{"formula": "HfV₃S₃Se₅", "sg": "Pm", "xc": "r2SCAN+D3(BJ)", "mean distance from the V site to its 6 nearest neighbours [Å]": 2.472}
{"formula": "TaVMoP₃", "sg": "Cm", "xc": "r2SCAN", "mean distance from the V site to its 6 nearest neighbours [Å]": 2.436}
{"formula": "W₂VC₂Si", "sg": "Cm", "xc": "PBEsol", "mean distance from the V site to its 6 nearest neighbours [Å]": 2.311}
{"formula": "V₂PtS₄Se₂", "sg": "C2/m", "xc": "r2SCAN+D3(BJ)", "mean distance from the V site to its 6 nearest neighbours [Å]": 2.404}
{"formula": "ZrV₂S₂Se₄", "sg": "C2/m", "xc": "r2SCAN+rVV10", "mean distance from the V site to its 6 nearest neighbours [Å]": 2.462}
{"formula": "NaLi₂V₃O₆", "sg": "Cm", "xc": "r2SCAN", "mean distance from the V site to its 6 nearest neighbours [Å]": 1.995}
{"formula": "V₃S₃SeTe₂", "sg": "Cm", "xc": "r2SCAN+D3(BJ)", "mean distance from the V site to its 6 nearest neighbours [Å]": 2.494}
{"formula": "ZrVSe4", "sg": "C2/m", "xc": "r2SCAN+rVV10", "mean distance from the V site to its 6 nearest neighbours [Å]": 2.550}